Computed values

According to HSE, the (001) ordered AgInSe1.5S0.5 surface [C2, monoclinic] (top layer Ag, then Se, from the bulk band edges) has a conduction band minimum below the vacuum level of 4.82 eV.

At the r²SCAN level, the (010) Sr5Zr3F22 surface [P2_12_12, orthorhombic] (top layer F (out of 4 F), then SrZrF, 3 F (out of 4 F), 5 F, F, Sr3Zr, F, 5 F, 4 F, SrZrF, SrZrF, 4 F and 5 F, from the bulk band edges) shows a conduction band minimum below the vacuum level of 2.82 eV.

At the HSE level, the (110) HfNbO4 surface [I4_1md, tetragonal] (top layer 2 O, then HfNb, from the bulk band edges) shows a conduction band minimum below the vacuum level of 3.90 eV.

At the HSE level, the (001) RbNb4Br11 surface [Pmma, orthorhombic] (top layer half a layer of Rb, then Br, from the bulk band edges) shows a conduction band minimum below the vacuum level of 3.61 eV.

At the HSE level, the (110) K2Sn2O3 surface [I2_13, cubic] (top layer half a layer of K2Sn2, then O, from the bulk band edges) shows a conduction band minimum below the vacuum level of 0.21 eV.

According to r²SCAN, the (2-21) surface of Ca4ZrN4 [P-1] (ending in Ca4ZrN4 over Ca4ZrN4, from the bulk band edges) has a conduction band minimum below the vacuum level of 1.12 eV.

According to HSE, the (010) surface of Ba2MgO3 [C2/c] (ending in 2 Ba over 2 O, from the bulk band edges) has a conduction band minimum below the vacuum level of -1.34 eV.

At the r²SCAN level, the (110) surface of MgGa2S4 [C2/c] (ending in S (out of GaS) over Ga (out of GaS), S (out of GaS), Ga (out of GaS) and S, from the bulk band edges) shows a conduction band minimum below the vacuum level of 3.76 eV.